[LDA] monoclinic YGaAl₂N₄ (C2/m, no. 12), (010) surface, 7.7 Å film: WF = 4.41 eV
[PBEsol] monoclinic ordered CoSi₀.₂₅Ge₀.₇₅ (Cm, no. 8), (010) surface, 3.6 Å film: WF = 4.81 eV